Computed values

formula  symmetry  observed  theory  theoretical density [g/cc]  decomposition energy ΔE$_{d}$ (compound minus competing phases) [meV atom⁻¹]  E$_{coh}$ per atom [eV per atom]
fergusonite lanthanum niobate  C2/c, No. 15  density = 5.906 g/cm³ (monoclinic, powder, X-ray density, XRD unit cell)  r²SCAN  5.85  -97  7.05